DFT results

Calculations on intralayer Se interstitial in free-standing monolayer 2H-WSe2 with HSE06 hybrid DFT (remark: the same atoms are lower as another defect; may be a broken-symmetry spin state; such sites, shapes and spins missed their lab check) yield a net spin magnetic moment (q = 0) of 0.0 Bohr magnetons. Calculations on a complex of hydrogen with silicon-site sulfur close to where Si4O5N2 meets (001)-oriented Si (2.9 Å into the Si from interface 1) with HSE06 hybrid DFT (remark: one site in one model) yield a net magnetic moment (spin only) in charge state 0 of 1 Bohr magnetons and a max. Hirshfeld spin per atom (Si, q = 0) of 0.30 Bohr magnetons. Calculations on an H interstitial near the Al2O3/Al0.25Ga0.75N(0001) interface (4.8 Å into the amorphous Al2O3 from interface 1, the Ga face, (0001), of Al0.25Ga0.75N against Al2O3, bonded to 1 O at charge +1, bonded to 1 Al at charge -1) with HSE06 hybrid DFT (remark: one site in one model) yield a net magnetic moment (spin only) in charge state +1 of 0.00 Bohr magnetons, a d(H–O), shortest bond of the H atom, q = +1 of 0.985 Å and an IAO charge of the H atom, charge state +1 of 0.37 e. Calculations on interstitial O near the Al2O3/Ga-terminated GaAs(001) interface (1.0 Å into the amorphous Al2O3 from interface 2, the lower cation-terminated (001) face of GaAs against Al2O3, bonded to 1 Al + 2 Ga at charge +2, bonded to 1 Al + 2 Ga at charge -2) with HSE06 hybrid DFT (remark: one site in one model; the defect moves or rebonds away from this site; its depth differs with its charge) yield a net magnetic moment (spin only) in charge state +2 of 0.00 Bohr magnetons, a d(O–Al), shortest bond of the O atom, q = +2 of 1.748 Å and an IAO charge of the O atom, charge state +2 of -0.81 e.